Computed values

* bare Ru(0001), reaction HCOOH → CHO2* + H* (by C-H scission), 1.01 nm² cell: optB88-vdW//r2SCAN+rVV10 (remark: not checked against measurements) reaction energy (from the separated reactants to the adsorbed products, with the surface annealed) -1.38 eV
* alpha-cristobalite SiO₂ (101) surface, single silanol coverage 4.9 /nm², reaction O-Hf(OMe)3* → O-HfH(OMe)2* + H2C=O (β-hydride elimination; following O-H* + Hf(OMe)4 → O-Hf(OMe)3* + MeOH; the grafted Hf is bonded to one O and one OH of the surface), slab model with a 1.63 nm² lateral cell: ωB97M-V//r2SCAN+rVV10 (remark: not checked against measurements) reaction energy (to the separated products) 2.98 eV, reaction energy (to the adsorbed products, before desorption) 2.24 eV, desorption energy of the gaseous product 0.74 eV
* non-crystalline HfO₂ with 6.7 surface OH groups per square nanometer, reaction Hf(NMe2)4 → HfC8H24N4(H)* (in which the surface's O-H bond parts, with what it took from the surface in brackets; Hf(NMe2)4 = tetrakis(dimethylamido)hafnium) at a full inhibitor layer of (dimethylamino)trimethylsilane (bound by SiMe3(NMe2) + H* → SiC3H9* + C2H7N; 2.5 per nm²), 1.19 nm² of surface per supercell: r2SCAN+rVV10 (remark: not checked against measurements; a product has no bond to the surface, and might desorb; one patch of a glass that a learned potential made) reaction energy (from the separated reactants to the adsorbed products) -0.79 eV
* clean (110) surface of tungsten, reaction MoCl5 → MoCl4* + Cl* at a full inhibitor layer of butanethiol (bound by BuSH → C4H9* + S* + ½ H2; 2.7 per nm²), less one molecule per cell,, 1.48 nm² of surface per supercell: r2SCAN+rVV10 (remark: not checked against measurements) reaction energy (from the separated reactants to the adsorbed products) -5.67 eV